Q: What does r2SCANh give for hexagonal Ba2 Ga1 Nb1 O6 (P6_3/mmc)?
A: The calculated direct band gap is 3.26 eV, the crystallographic density Dx is 6.61 g/cc and the signed distance to the hull of all other phases (positive above) is 20 meV/atom.

Q: What does DFT-PBE give for beta-NiAl?
A: The E_f is -0.65 eV per atom.
In experiments on it, the formation enthalpy is -118.4 kJ/mol.

Q: What does r2SCAN+U give for N-phase NaNbO3?
A: The total magnetic moment per atom is 0.00 μB per atom.

Task: estimate the DFT (r2SCAN) result for orthorhombic Ag4 La13 Tc2 (Immm) (spin polarisation off).
Answer: cell volume per atom 31.7 A^3/atom

Q: What does hybrid DFT (HSE06) give for orthorhombic ordered Hg0.5Zn0.5F2 (Cmmm)?
A: The total magnetic moment per atom is 0.00 μB per atom.

Q: What does HSE06+D3 give for tetragonal Be1 C1 N2 (I-4m2)?
A: The total magnetic moment per atom is 0.00 μB per atom.

Q: What does DFT (r2SCAN) give for orthorhombic B1 C3 Lu3 (Cmcm)?
A: The crystallographic density Dx is 9.81 g/cc, the signed distance to the hull of all other phases (positive above) is -43 meV/atom, the cohesive energy is 6.64 eV per atom and the density of states at the Fermi level is 0.107 per eV per atom.

Q: What does DFT (r2SCAN) give for hexagonal Ag1 Ba1 Sn1 (P6_3/mmc)?
A: The shear modulus of elasticity is 12 GPa and the E-modulus is 32 GPa.

Task: estimate the r2SCAN+rVV10 result for orthorhombic Bi4 O12 Ti3 (Fmm2).
Answer: crystallographic density Dx 7.97 g/cc, signed distance to the hull of all other phases (positive above) 17 meV/atom and cohesive energy 5.45 eV per atom
In experiments on it, the density is 7850 kg/m³.

Task: estimate the DFT (r2SCAN) result for orthorhombic In1 Ir1 S3 (Pna2_1).
Answer: crystallographic density Dx 7.31 g/cc, signed distance to the hull of all other phases (positive above) 91 meV/atom and cohesive energy 4.22 eV per atom

Q: What does DFT (r2SCAN) give for KRh2B2 (Fddd)?
A: The crystallographic density Dx is 5.89 g/cc, the cohesive energy is 5.06 eV per atom and the density of states at the Fermi level is 0.27 per eV per atom.

Task: estimate the DFT (r2SCAN) result for orthorhombic Ge1 Sc5 Si2 (Cmcm).
Answer: E_f -0.85 eV per atom

Q: What does DFT (r2SCAN) give for cubic B6 Pu1 (Pm-3m)?
A: The maximum magnetic moment on an individual atom is 5.10 μB, the saturation magnetization is 0.00 T, the abs(P(EF)) is 0.0 % and the energy of the lowest non-ferromagnetic order relative to the ferromagnetic state is -92 meV per magnetic atom.

Q: What does DFT (r2SCAN) give for monoclinic Ba1 C4 N4 Pt1 (C2/m) (spin polarisation off)?
A: The crystallographic density Dx is 3.62 g/cc and the cohesive energy is 5.98 eV per atom.

Q: What does DFT (r2SCAN) give for hexagonal N3 Re4 V1 (P-6m2)?
A: The total magnetic moment per atom is 0.00 μB per atom.

Task: estimate the DFT (r2SCAN) result for tetragonal Cr3 Ni1 (P4/mmm).
Answer: calculated energy gap 0.00 eV